Computed values

| crystal | space group | system | theory | result |
|---|---|---|---|---|
| InGa3Sb4 | Pm | -4.5% uniaxial strain along [001] | DFT-PBE | largest Sb–ligand distance in the first coordination shell 2.845 Å; average Poisson strain 1.157 % |
| InGaAsSb | Cm | +3% biaxial strain in the (010) plane | DFT-PBE | largest Sb–ligand distance in the first coordination shell 2.928 Å; perpendicular strain ε_⊥ along the (010) normal -1.570 % |